## intermetallic Y2Pt3CuGa4 (P-4m2, No. 115), neutral yttrium interstitial (Y_i), 30-atom cell, chemical potentials of the pure elements
PBEsol results
remark: doubtful: it relaxed to a cell whose proportions differ from the given one's by over 8%
ΔEf: 1.28 eV

## LaRhPF (P4/nmm), (100) surface, 9.7 Å film
r2SCAN+SOC results
remark: doubtful: it includes the strain energy of another functional's geometry
specific surface energy: 1.16 J/m2

## titanium indium nitride Ti2In2N (R-3m, No. 166), (10-11) facet, d_slab = 10.8 Å
HSE06 results
DOS within ~0.2 eV of EF: 0.422 states/eV per atom

## strontium ruthenium carbide Sr3RuC4 (C2/m, No. 12), (010) facet, d_slab = 5.6 Å
r²SCAN results
specific surface energy: 1.17 J/m2

## SrNi4Ga2 (I4/mcm), (101) surface, 13.1 Å film
r2SCAN+rVV10 results
computed band gap: 0.00 eV

## scandium rhodium boride Sc2Rh6B (Fm-3m, No. 225)
PBEsol+DMFT results
long-time d-shell moment in the paramagnet (maximum over sites): 0.086 μ_B
maximum instantaneous local moment of a d shell: 1.238 μ_B
QP mass enhancement: 1.136

## Ca2CuAgTe2F2 (P-4m2, No. 115)
HSE06 results
computed band gap: 2.42 eV

## In5As2Sb3 (C2/m, No. 12)
HSE12 results
DOS within ~0.4 eV of EF: 0.393 states/eV per atom

## intermetallic Ba2SrCa(110) surface (P4mm, No. 99), d_slab = 13.5 Å
HISS+SOC results
remark: doubtful: it includes the strain energy of another functional's geometry
specific surface energy: 0.36 J/m2

## sodium thallium chromium chloride NaTl2CrCl6 (P-3m1, No. 164), (11-20) facet, d_slab = 13.8 Å
r²SCAN results
IP: 6.95 eV

## TaNb2Mo5 (I4/mmm), neutral Mo vacancy (next to 2 Mo, 4 Nb and 2 Ta), 32-atom cell
vdW-DF2 results
DOS within ~0.4 eV of EF: 0.711 states/eV per atom

## intermetallic TiCuAl4 (I4/mmm, No. 139), substitutional iron on the copper site (Fe_Cu), on 1 of 4 sublattice sites
PBEsol results
DOS within ~0.4 eV of EF: 0.838 states/eV per atom
electron spin polarization in an energy window around EF: -3.80 %
total magnetic moment per cell: 0.738 μ_B
largest atomic spin magnetic moment: 0.759 μ_B

## tin tungsten molybdenum sulfide SnWMoS6 (Cm, No. 8)
HSE06+D3 results
lattice constant a: 16.03 Å
b: 3.267 Å
lattice parameter c: 7.235 Å
density: 5.531 g/cm^3
⟨dNN⟩: 2.416 Å
lattice angle β of the conventional cell: 110.6 deg

## platinum silicide Pt2Si3 (P63/mmc, No. 194), substitutional rhenium on the platinum site (Re_Pt), 25% Re-doped
WC results
DOS within ~0.4 eV of EF: 0.386 states/eV per atom

## titanium niobium silicide TiNb2Si6 (C222, No. 21)
r²SCAN results
DOS within ~0.2 eV of EF: 0.242 states/eV per atom

## Al4C2SSe (I-4, No. 82), substitutional antimony on the selenium site (Sb_Se), on 1 of 8 sublattice sites
PBEsol results
energy of substitution: 3.55 eV

## scandium osmium germanide ScOsGe (P-62m, No. 189), (10-10) facet, d_slab = 6.0 Å
HSEsol results
work function φ: 4.12 eV

## tantalum vanadium tungsten silicide TaVWSi6 (Fmm2, No. 42), (010) facet, d_slab = 11.9 Å
HSE06 results
computed band gap: 0.00 eV

## InGa3Al3As7 (R3m), neutral As-on-Al antisite (site 3 of 3), 42-atom cell
HSE06 results
computed max. energy gap near EF: 0.462 eV
computed E_LUMO − E_HOMO: 0.462 eV
total magnetic moment per cell: 0.000 μ_B
largest atomic spin magnetic moment: 0.000 μ_B

## Mg2Zn3S4Se (I-4m2, No. 119)
r2SCAN+D3(BJ) results
remark: doubtful: it includes the strain energy of another functional's geometry
formation enthalpy: -1.23 eV atom⁻¹

## SiO2 (silica) (P212121, No. 19), substitutional beryllium on the silicon site (Be_Si) (site 2 of 2), 12.5% Be-doped
r²SCAN results
total magnetic moment per cell: 2 μ_B
largest atomic spin magnetic moment: 0.424 μ_B

## intermetallic MgLaPt4Al2 (R-3m, No. 166), neutral platinum interstitial (Pt_i), 32-atom cell, chemical potentials of the pure elements
HSE06 results
remark: doubtful: it includes the strain energy of another functional's geometry
ΔEf: 0.29 eV

## intermetallic Ta8Nb(110) surface (I4/mmm, No. 139), d_slab = 7.0 Å
PBEsol results
DOS within ~0.2 eV of EF: 1.409 states/eV per atom

## CaSnO3 (R-3), Gd substituting for Ca, 25% Gd
r2SCAN0 results
remark: doubtful
total magnetic moment per cell: 7 μ_B
largest atomic spin magnetic moment: 6.950 μ_B